Simulation summary

glassy GeS2, one triplet O2 molecule, lowest-energy site in one cell, centered 3.74 Å from the nearest atom of the pristine glass, shortest contact O–S 3.37 Å | rev-vdW-DF2 on r2SCAN+rVV10 geometries (remark: not checked against measurements; a learned potential made the glass; the search can miss sites where the gas takes an electron or reacts) | insertion energy (from the gas phase, negative when bound): -0.25 eV
NbAl3 (I4/mmm), La on Al's site, the lowest of the inequivalent sites | RPBE on r2SCAN geometries (remark: not checked against measurements) | defect formation energy of dissolved La, chemical potentials fixed by bulk La and bulk Al: 3.04 eV